Computed values

When Ga vacancy near the interface of coherently strained In0.5Ga0.5As on InP(001) (8.1 Å deep in In0.5Ga0.5As, measured from interface 1, 4-fold coordinated by As) is calculated with TASK (remark: one site in one model; shallow levels aren't counted; the defect moves or rebonds away from this site), the stable charge with the Fermi level at the VBM of In0.5Ga0.5As is 1 e and the stable charge with the Fermi level at the CBM of In0.5Ga0.5As is -3 e.